## hexagonal NaNbO2 (space group P63/mmc)
r2SCANh results
remark: without LO-TO splitting
ω_max(Γ): 712 cm^-1